Simulation summary

[r²SCAN] Ta2Fe3Be [R-3m]: highest magnetic moment on any atom = 2.09 μB, spontaneous magnetization = 0.00 T, modulus of the electron spin polarization P(EF) = 0.00 %, magnetic energy difference ΔE = E_other − EFM (lowest-energy other order) = -27 meV per magnetic atom
[HSE06, of the electrons alone, at long wavelengths] Ge2TeS [P21/m]: linear birefringence = 1.116, refractive index = 4.608